First-principles data

| Formula | Space group | Case | Functional | Work function [eV] |
|---|---|---|---|---|
| tetragonal YAg8 | I4/mmm, No. 139 | (110) surface plane, thickness t = 18.6 Å | HSE06 hybrid DFT | 4.07 |
| hexagonal FeCo5 | P-62m, No. 189 | (10-10) surface plane, thickness t = 3.7 Å | DFT-LDA | 4.23 |